First-principles data

| Crystal | Case | Method | Hirshfeld partial charge on iron [e] | Minimum Hirshfeld charge on a single CO ligand [e] | Most positive Hirshfeld charge on a single CO ligand [e] | Hirshfeld partial charge on NMe3 [e] |
|---|---|---|---|---|---|---|
| gaseous Fe(CO)4(NMe3) | name: tetracarbonyl(trimethylamine)iron | ωB97X-D3(BJ) | -0.07 | -0.07 | 0.00 | 0.28 |